Calculated properties

| Crystal | Case | Functional | Remark | Result |
|---|---|---|---|---|
| iodine atom on Ru/Si-terminated RuSi(110) with the CsCl structure, precovered with O at 12.3 per nm² | slab cell with a surface area of 0.97 nm² | rev-vdW-DF2 | the surface itself rearranges; the layer rearranges into a lower form than its reference; the layer has a lower arrangement that the search missed; the search may have missed a lower arrangement of the layer; may include a further rebuilding of the surface | minimum adsorbate–surface I–Si distance 2.92 Å; minimum adsorbate–surface I–Ru distance 2.94 Å |
| adsorbed I atom on Co/Si-terminated CoSi(100) in the presence of preadsorbed Si (13.7 atoms nm⁻²) | slab cell with a surface area of 1.17 nm² | rev-vdW-DF2 | - | minimum adsorbate–surface I–Si distance 2.50 Å |